Q: What does r2SCAN give for tetragonal (P42/nmc) HfO2 with Sn on 6.25% of the cation sites (clamped to the polar phase's (111) plane at +2% biaxial strain, in its own lowest orientation, one quasi-random Hf30Sn2O64 cell) (remark: not checked against measurements; the tetragonal cell is distorted, and is tetragonal only on average)?
A: The ε_∞ (mean) is 4.65.

Q: What does ωB97M-V/SMD//B3LYP-D4 with no outer waters give for the aqueous conversion of [CoCl2(H2O)4] (octahedral, quartet) to [CoCl2(H2O)2] (tetrahedral, quartet) (mass-balanced with liquid-phase water) (remark: not checked against measurements)?
A: The ΔG° at 25 °C is 2.2 kJ mol⁻¹.